Calculations on H2F3⁻-induced Si–O scission of Si(NH2)(OH)2-OSiH3 (SiON cluster model) in water (3 added explicit waters, c(etchant) = 1 mol/L, along the associative path) with ωB97M-V/SMD//B3LYP-D4 (remark: this method missed its lab check; the change with temperature is unreliable; probably overstates the barrier, as another protonated group would leave first) yield a ΔG‡ at 80 °C (maximum rise in G from the reactants or any prior minimum) of 40.5 kJ/mol and a decadic logarithm of the Eyring–Polanyi rate per bond in s⁻¹ at 80 °C with etchant at 1 mol dm⁻³ of 6.9.